First-principles data

crystal	space group	case	method	remark	result
Ca3Mg7In4	P-1	neutral Ca-on-Mg antisite (next to 2 Ca, 3 In and 5 Mg), 28-atom cell, from the pure elements	TM	doubtful: it includes the strain energy of another functional's geometry	defect formation energy 0.20 eV
Pb3SeTe2(001) surface	Immm	13.4 Å slab	r²SCAN	-	surface energy 0.30 J/m²
Mg11ScB4N12	Cm	near configuration	GGA-PBEsol	doubtful	energy of the pair relative to the two isolated defects 0.060 eV
GaAlBi2	I-42d	(110) surface, 4.5 Å film	GGA-PBEsol	-	IP 4.54 eV